{"compound": "ZrMo5", "space_group": "Cmmm, no. 65", "method": "PET-OMat-S (machine-learned potential)", "lowest zone-center optical phonon frequency (negative if imaginary) [cm⁻¹]": 168.6}
{"compound": "AlIn4Sb3As2", "space_group": "R3m, no. 160", "method": "DFT-PBEsol", "theoretical band gap Eg [eV]": 0.00}
{"compound": "KLiVF6", "space_group": "P312, no. 149", "method": "DFT-r2SCAN", "theoretical density [g/cc]": 3.004, "average nearest-neighbor distance [Å]": 1.966, "unit-cell edge length a [Å]": 5.357, "c lattice constant [Å]": 4.693, "K-site bond length averaged over the 6 nearest neighbours [Å]": 2.505}
{"compound": "IrCu11", "space_group": "P-62m, no. 189", "system": "-1.5% biaxial strain in the (11-20) plane", "method": "PET-OMat-S (machine-learned potential)", "strain energy per atom [meV per atom]": 4.020, "mean in-plane stress σ∥ (positive = tensile) [GPa]": -3.608}
{"compound": "zinc aluminate spinel", "space_group": "Fd-3m, no. 227", "system": "+3.6% biaxial strain in the (111) plane", "method": "GLLB-SC", "theoretical min. direct gap [eV]": 5.813}
{"compound": "AlPSSe3", "space_group": "P1, no. 1", "method": "DFT-r2SCAN", "V/N [A^3/atom]": 25.8}
{"compound": "Ag2MoBr6", "space_group": "R-3, no. 148", "method": "SCAN+rVV10", "theoretical band gap Eg [eV]": 0.00}
{"compound": "Sr2PtAl", "space_group": "R3m, no. 160", "system": "+1.2% biaxial strain in the (0001) plane", "method": "DFT-HSE06", "V/N [A^3/atom]": 34.8}